Calculated properties

Calculations on a Ga atom (bonded to 4 O and 1 H; to 4 O without the defect; 1.88 Å from the defect) at interstitial H (charge -1; as H on metal; nearest metals In at 1.8 Å, Ga at 1.9 Å, Ga at 2.5 Å, Ga at 2.8 Å and In at 3.8 Å) in InGaZnO4 (amorphous, quench rate = 3 K/ps) with DFT (r2SCAN) (remark: not checked against measurements; a learned potential made the glass; usually not the lowest form at this charge; includes a lasting rearrangement of the glass; without the cell's charged background, about 0.2 eV higher per unit of positive charge; with the core hole its sign may differ) yield an initial-state Ga 1s binding-energy shift (relative to its element's mean in the defect-free film) of 0.29 eV and an initial-state Ga 1s binding-energy shift (relative to the same atom without the defect) of -0.28 eV.